DFT results

DFT-r2SCAN predicts that substitutional Mo (Mo(C)) in diamond (carbon) (net charge: -1, unpaired electrons: 1) (remark: rough, as its electronic state depends on the k-points) has a radial distance R of the 4 nearest C atoms from Mo of 1.86 Å. DFT-PBEsol predicts that a Mo dopant on a C site (Mo(C)) in 4H-silicon carbide (4H polytype, hexagonal C site, charge state +2, Mo relaxed off-center, resembling a vacancy-interstitial pair) (remark: from a small supercell, whose images affect the defect strongly) has a d(Mo–C) for the 3rd–4th closest C atoms among the neighbours of Mo and of its original site of 2.37 Å, a Mo–C bond-stretching force constant (3rd to 4th closest C atoms among the neighbours of Mo and of its original site) of 4.1 eV/Å², a d(Mo–Si) for the 4th–5th nearest Si atoms among those neighbouring Mo or its original site of 2.43 Å, a longitudinal spring constant between molybdenum and its 4th through 5th nearest silicon atoms among the neighbors of its relaxed and initial positions of 8.5 eV/Å², a molybdenum–silicon separation for the 6th closest Si in the combined coordination environment of Mo and its unrelaxed site of 3.36 Å and a Mo–Si stretching force constant for the 6th nearest Si among the neighbors of Mo and of its initial site of -2.6 eV/Å².